Simulation summary

crystal  functional  remark  result
orthorhombic Ca₃GeO(001) on top of cubic Na₂S(110)  r2SCAN+rVV10  -  work of separation per unit area 0.731 J/m2; minimum interfacial distance 2.80 angstrom; interface dipole 0.0735 eV
cubic Ge(111) on top of cubic CeO₂(111)  r2SCAN+rVV10  -  work of separation per unit area 1.80 J/m2; minimum interfacial distance 1.81 angstrom; interface dipole 0.211 eV
Fm-3m TaC(100) on R3m InGaZnO4(11-20)  r2SCAN+rVV10  this method failed a lab check: work of separation  work of separation per unit area 1.81 J/m2
interface between Cu(001) and N-terminated Ta₂N(−12−11)  r2SCAN+rVV10  -  interface separation energy 2.85 J/m2; interfacial work of adhesion (bounded above by 2γ of the metal) 2.85 J/m2; equilibrium wetting angle θeq 65.6 degrees; vertical distance across the interface 1.38 angstrom
orthorhombic WTe₂(001) on top of D0a Cu₃Al(021)  r2SCAN+rVV10  -  work of separation per unit area 0.595 J/m2; minimum interfacial distance 2.47 angstrom; contact potential difference (CPD) -0.189 eV
monoclinic Pb₂O₃(100) on top of tetragonal AlGaAs₂(100) [zincblende (110)]  r2SCAN+rVV10  -  work of separation per unit area 1.43 J/m2; minimum interfacial distance 1.76 angstrom; interface dipole -0.923 eV
orthorhombic K₂PtS₂(011) on top of trigonal Se(10-10)  r2SCAN+rVV10  -  work of separation per unit area 0.341 J/m2; minimum interfacial distance 2.89 angstrom; interface dipole -1.13 eV
P63/mmc YSF(10-10) on Pnma Sb2Se3(101)  r2SCAN+rVV10  -  work of separation per unit area 0.462 J/m2; minimum interfacial distance 2.73 angstrom; interface dipole -0.0455 eV
I-42d CuInTe2(001) on Fm-3m LaP(100)  r2SCAN+rVV10  -  work of separation per unit area 0.989 J/m2; minimum interfacial distance 2.46 angstrom; interface dipole 2.04 eV
tetragonal Sr₂ZnN₂(001) on top of cubic GaAs(110)  r2SCAN+rVV10  -  work of separation per unit area 0.542 J/m2; minimum interfacial distance 3.12 angstrom; interface dipole -2.18 eV
4H-CdBr₂(0001) [4H polytype] on top of cubic GaAs(111)A, lattice match 2  r2SCAN+rVV10  -  work of separation per unit area 0.276 J/m2; minimum interfacial distance 3.25 angstrom; interface dipole -0.353 eV
Pm-3m NdZn(110) on P-3m1 SrMg2N2(10-11)  r2SCAN+rVV10  this method failed a lab check: work of separation  work of separation per unit area 1.01 J/m2